Crystal  Symmetry  Method  Phonon-limited resistivity at 77 K by Ziman's formula in r2SCAN, with any correction for spin-orbit coupling [μΩ cm]
YPtIn4  Cmcm  the Boltzmann equation for a metal (r²SCAN, scaled by Ziman's formula, with PBEsol's spin-orbit correction)  5.56